Calculated properties

With r2SCAN+rVV10, for the best-conducting or the mean polarisation, we obtain for AlNaSi (P4/nmm, tetragonal) a lowest plasmon energy ħω_p (highest-conductivity or averaged polarization) of 13.77 eV. Calculations on Ga2Ti (I41/amd, tetragonal) with r2SCAN+rVV10, for the best-conducting or the mean polarisation (remark: above a zero of ε1 at 1.04 eV that is too damped to count) yield a lowest plasmon energy ħω_p (highest-conductivity or averaged polarization) of 15.49 eV. Calculations on Al2Mg (I41/amd, tetragonal) with r2SCAN, for the best-conducting or the mean polarisation yield a lowest plasmon energy ħω_p (highest-conductivity or averaged polarization) of 14.41 eV. With r2SCAN, for the best-conducting or the mean polarisation, we obtain for CaGeSb2 (P4/mmm, tetragonal) a lowest plasmon energy ħω_p (highest-conductivity or averaged polarization) of 14.88 eV. With r2SCAN+rVV10, for the best-conducting or the mean polarisation, we obtain for Ti6Si2B (P-62m, hexagonal) a lowest plasmon energy ħω_p (highest-conductivity or averaged polarization) of 18.64 eV. Calculations on LiPtSb (Pnma) with r2SCAN, for the best-conducting or the mean polarisation yield a lowest plasmon energy ħω_p (highest-conductivity or averaged polarization) of 14.40 eV. With r2SCAN+rVV10, for the best-conducting or the mean polarisation, we obtain for CaInTe2 (I41/amd) a lowest plasmon energy ħω_p (highest-conductivity or averaged polarization) of 1.33 eV. With PBEsol, for the best-conducting or the mean polarisation, we obtain for HgCa2N (P-3m1, trigonal) (wavelength: 1550, thickness: 10) a lowest plasmon energy ħω_p (highest-conductivity or averaged polarization) of 2.19 eV and a photon energy at which the interband ε2 reaches 1 for the best-conducting or the mean polarization of 0.48 eV.